According to the mean of r2SCAN and BEEF-vdW, oxygen on a monolayer of Ag on Au(111) at +2% strain has an O adatom adsorption energy (1/4 ML) of -0.54 eV, a change in work function at a coverage of 1/4 monolayer of 1.11 eV and an energy change on swapping the surface and subsurface layers under oxygen of 0.001 eV atom⁻¹.

According to r2SCAN (VASP, free layers: 2, k points: 12, layers: 4), oxygen on a monolayer of Ni on Cu(111) has an O adatom adsorption energy (1/4 ML) of -2.82 eV.

At the r2SCAN (our DFT code, cutoff ev: 450, free layers: 3, k points: 12, layers: 7) level, oxygen on Re(0001) at -0.4% strain shows an O adatom adsorption energy (1/4 ML) of -3.78 eV and a change in work function at a coverage of 1/4 monolayer of -0.02 eV.

At the RPA (GPAW, free layers: 2, layers: 4) level, an O adlayer on a monolayer Ti film atop Ir on Pt(111) under an imposed strain of +0.6% shows an O adatom adsorption energy (1/4 ML) of -6.26 eV.

According to the mean of r2SCAN and BEEF-vdW, O* on Ir_ML/Os/Ir(111) has an O adatom adsorption energy (1/4 ML) of -1.45 eV, an adsorption energy of oxygen on increasing the coverage from 1/4 to 1/2 ML of -1.12 eV, a ΔE_ads(O, 1/2 → 1 ML) of -0.16 eV, a change in work function at a coverage of 1/4 monolayer of 0.46 eV, a vertical vibrational frequency of oxygen at a coverage of 1/4 monolayer of 493 cm-1 and an energy change on swapping the surface and subsurface layers under oxygen of -0.047 eV atom⁻¹.

According to r2SCAN (VASP, free layers: 2, k points: 12, layers: 6), oxygen on Au(111) at -2% strain has an O adatom adsorption energy (1/4 ML) of 0.03 eV and a change in work function at a coverage of 1/4 monolayer of 0.67 eV.

At the r2SCAN (VASP, four layers) level, an O adlayer on a monolayer Re film atop Ir on Pd(111) under an imposed strain of -4.9% shows an O adatom adsorption energy (1/4 ML) of -3.15 eV and an adsorption energy of oxygen on increasing the coverage from 1/4 to 1/2 ML of -3.07 eV.

At the r2SCAN (VASP, free layers: 3, k points: 12, layers: 4) level, oxygen on a monolayer of Rh on Ag(111) shows an O adatom adsorption energy (1/4 ML) of -3.20 eV.